DFT results

Calculations on the lutetium–zirconium complex (Lu_Hf–Zr_Hf) in monoclinic hafnium oxide in P21/c (charge 0, spin 1/2, about C1 symmetry, nucleus: Lu with 7 O at 2.14 to 2.33 Å, part of the defect, 2.25 Å from the atom with the most spin) with HSE06 (remark: the isotropic part lacks core polarization) yield an isotropic ¹⁷⁵Lu hyperfine coupling a of -32.5 MHz and an axial ¹⁷⁵Lu hyperfine coupling b (A∥ = a + 2b) of -1.05 MHz.